We ran DFT (r2SCAN) on VNi2Be (No. 123) and found that its computed E_gap is 0.00 eV.
We ran DFT (r2SCAN) on the (110) surface of TaWSi4 (P4/mmm) and found that its E_vac − E_F is 4.16 eV.
When Pb15RhS32 (No. 5) is calculated with hybrid DFT (HSE06) (remark: the magnetic order is undecided), the magnetization M is 0.02 μB/atom.
When the (100) surface of fcc La (Fm-3m) is calculated with DFT (r2SCAN), the E_surf is 0.72 J/m2.
We ran r2SCAN+rVV10 on Li10RhIrPd8In12 (F-43m) and found that its atomic volume is 16.5 A^3/atom.
We ran DFT (r2SCAN) on the (11-1) Ba3Sr9Bi4Br12 surface (No. 5) and found that its E_surf is 0.28 J/m2.
When Na5Al32Ge4 (No. 99) is calculated with r2SCAN+rVV10, the elongation of the Wulff shape is 1, the equilibrium morphology flatness is 2.55, the Wulff area ratio A_{hkl}/A_total for the dominant form is 55 %, the mean specific surface energy of the Wulff polyhedron is 0.64 J/m2, the E_f of a 5 nm nanoparticle is 0.062 eV atom⁻¹ and the equilibrium crystal shape (ECS) sphericity Ψ is 0.79.
We ran DFT (r2SCAN) on Sc3Nb2InB8Sb (No. 156) and found that its mean specific surface energy of the Wulff polyhedron is 0.65 J/m2, its Wulff area ratio A_{hkl}/A_total for the dominant form is 80 %, its equilibrium morphology flatness is 7.41, its elongation of the Wulff shape is 1, its equilibrium crystal shape (ECS) sphericity Ψ is 0.51 and its E_f of a 5 nm nanoparticle is -0.680 eV atom⁻¹.